First-principles data

At the r2SCAN meta-GGA level, a neutral praseodymium-site vacancy in LaPrMgPb [#216] (Pr-rich limit) shows an energy of formation with atoms fixed at their unrelaxed positions of 1.39 eV.

According to r2SCAN meta-GGA, a neutral oxygen-site vacancy in In₂TiO₅ [#62] (O-rich growth conditions, 4c site at fractional coordinates (0.35, 0.25, 0.5)) has an energy of formation with atoms fixed at their unrelaxed positions of 5.00 eV and a variation of the total magnetic moment of 0.0 μB.

According to r2SCAN meta-GGA, a neutral silver-site vacancy in Y₃Ag₃Ga₈ [#71] (4h site at (0, 0.2, 0.5), Ag-rich conditions) has an energy of formation with atoms fixed at their unrelaxed positions of 0.62 eV and a variation of the total magnetic moment of 0.0 μB.

According to r²SCAN+rVV10, a neutral Bi vacancy in simple cubic Bi [Pm-3m] (Bi-rich) has an energy of formation with atoms fixed at their unrelaxed positions of 1.00 eV.

According to r2SCAN meta-GGA, a neutral barium-site vacancy in Ba₂ZrTiO₆ [#225] (Ba-rich limit) has an energy of formation with atoms fixed at their unrelaxed positions of 10.37 eV and a variation of the total magnetic moment of 1.9 μB.

According to r2SCAN meta-GGA, a neutral P vacancy in Na2Th(PO4)2 [C2/c] (site 8f at 0.18 0.31 0.15, P-rich) has an energy of formation with atoms fixed at their unrelaxed positions of 16.47 eV and a variation of the total magnetic moment of 1 μB.

At the r2SCAN meta-GGA level, a neutral arsenic-site vacancy in ZrRuAs [#189] (1a position, fractional coordinates 0, 0, 0, arsenic-rich environment) shows an energy of formation with atoms fixed at their unrelaxed positions of 2.87 eV and a variation of the total magnetic moment of 0.0 μB.

At the r2SCAN meta-GGA level, a neutral oxygen-site vacancy in Ti₃O [#149] (Wyckoff position 2g (0, 0, 0.33), O-rich limit) shows an energy of formation with atoms fixed at their unrelaxed positions of 6.03 eV and a variation of the total magnetic moment of 0.0 μB.